Computed values

r2SCAN run on Cs2SnF4 (Cmcm) finished: bulk modulus = 12 GPa